formula & symmetry & system & theory & remark & calculated band gap [eV] & expt. \\
\hline
BaPbBO3Br & P3 & - & r2SCAN & - & 4.42 & - \\
Mg$_{2}$CdZnTe$_{4}$ & #25 & - & LDA (VWN) & - & 1.27 & - \\
wurtzite CdSe & P63mc & - & PBEsol & - & 0.53 & band gap 1.74 eV (hexagonal) \\
FeCoSi$_{2}$ & #123 & - & r2SCAN+SOC & - & 0.00 & - \\
L10 NiFe & - & +1% isotropic strain within the (110) plane & HSE03 & - & 0.00 & - \\
SrPbHf$_{2}$O$_{6}$ & #44 & +2% strain applied along the [001] axis & HSE06 & - & 4.60 & - \\
InGaAlBSb$_{4}$ & #16 & - & SCAN+rVV10 & - & 0.00 & - \\
Ta$_{2}$Nb$_{3}$VC$_{3}$ & #156 & - & HSE06 & - & 0.00 & - \\
Sr$_{3}$Ga$_{3}$Ge$_{2}$SbO$_{14}$ & #150 & (0001) biaxial strain, ε$_{∥}$ = +3%, ε$_{⊥}$ = 0 & evGW@r2SCAN & - & 5.90 & - \\
RbLaSSe & #160 & - & PBEsol+D3(BJ) & - & 2.15 & - \\
VAg2 & Cmcm & - & HSE06 & not the ground state; doubtful: the cell isn't fully relaxed & 0.00 & - \\
Zr3TiNb2N6 & C2/m & - & r2SCAN+D3(BJ) & - & 0.00 & - \\